Simulation summary

formula & symmetry & method & remark & formation energy per atom [eV/atom] \\
\hline
MgSe$_4$Zn$_3$ & P$\bar{4}$m2, No. 115 & r2SCAN+D3(BJ) & doubtful: it includes the strain energy of another functional's geometry & -1.0 \\
NbNiTa$_2$ & P4/mmm, No. 123 & RPA@r2SCAN & - & 0.0 \\
As$_8$Ca$_5$ & C2/m, No. 12 & LDA & - & -0.9 \\
AuBaPtZn$_2$ & I4mm, No. 107 & PBEsol & - & -0.5 \\
Ir$_2$Mo$_5$Ti & P$\bar{4}$m2, No. 115 & vdW-DF & doubtful: it includes the strain energy of another functional's geometry & -0.2 \\
Au$_2$BaGeSe$_4$ & I222, No. 23 & PET-MAD-S 1.6 (machine-learned potential) & - & -0.8 \\
SnZr$_2$ & P6$_3$/mmc, No. 194 & r2SCAN & - & -0.5 \\
In$_2$PSb & I$\bar{4}$2d, No. 122 & PET-OMat-S (machine-learned potential) & - & -0.1 \\